Computed values

Within GGA-PBE, CuOsO3 [R-3c] is found to have a N(E) within ~0.4 eV of EF of 0.706 states/eV per atom. A thin film exposing the (010) face of TiMo (about 12 Å thick ({110} on the underlying cubic axes), with Al for the outermost Ti) was studied in GGA-PBE, where its N(E) within ~0.2 eV of EF equals 0.959 states/eV per atom. Within MACE-MPA-0+D3(BJ) (machine-learned potential), a neutral As-on-Al antisite (As_{Al}) (site 2 of 4) in Al4BAs5 [R3m] (40-atom cell, from the pure elements) is found to have a defect formation energy of 1.8 eV. Within GGA-PBEsol, a neutral native Te interstitial (Te_{i}) in ordered Zn0.5Cd0.5Te [I-42d] (32-atom cell) is found to have a calculated widest DOS gap near the Fermi level EF of 0.836 eV and a calculated energy of the lowest unoccupied state relative to the highest occupied state of 0.836 eV. Within PBEsol+D3(BJ), the (10-10) surface of Mg6S3Te2Se [P31m] (19.2 Å film) is found to have an E_vac − E_VBM of 5.9 eV. Within GGA-PBEsol, CsCl-type CsAu (110) [Pm-3m] (6.2 Å film) (remark: doubtful: it includes the strain energy of another functional's geometry) is found to have a surface energy of 0.2 J/m^2. A 2D form of Zr2Ti2Te5Se3 was studied in r2SCAN meta-GGA, where its work function equals 5.0 eV. Within r²SCAN+D3(BJ), CuS2 (001) [Pa-3] (11.5 Å film) (remark: doubtful: it includes the strain energy of another functional's geometry) is found to have a surface energy of 0.5 J/m^2. Within GGA-PBEsol, the (111) surface of YB6 [Pm-3m] (11.7 Å film) is found to have a work function of 4.5 eV. Measurements on YB6 (Pm-3m) find a work function of 2.22 eV (Richardson work function, thermionic emission). Within DFT-LDA, a sheet of Sc2F3Br3 [R3] (3 layers) (remark: doubtful) is found to have an electron affinity of 3.7 eV. Within r2SCAN meta-GGA, Sn substituting for Ta (site 1 of 2) in LiAgTa2O6 [R3] (1 in 8) is found to have a net magnetic moment of the simulation cell (spin only) of 1 μ_B and a maximum atom-resolved spin moment of 0.157 μ_B. Within GGA-PBEsol, In4AlP4Sb (100) [I-4] (9.3 Å film) is found to have an electron affinity of 3.7 eV. Within GGA-PBE, a neutral Ni vacancy (V_{Ni}) in Li2NiIn [F-43m] (32-atom cell, from the pure elements) (remark: doubtful: it includes the strain energy of another functional's geometry) is found to have a defect formation energy of 0.4 eV. Within GGA-PBE, a neutral interstitial H atom (H_{i}) in ZrN [P63/mmc] (36-atom cell, Zr-rich) is found to have a defect formation energy of 0.6 eV. TaWC [P3m1] was studied in r2SCAN meta-GGA, where its volume per atom equals 13 Å³/atom. A neutral S vacancy (V_{S}) (site 2 of 6) in WMo3S6Se2 [Cm] (24-atom cell) was studied in r²SCAN+D3(BJ), where its average outward displacement of the defect's nearest neighbors equals -0.033 Å and its maximum host-atom displacement equals 0.059 Å.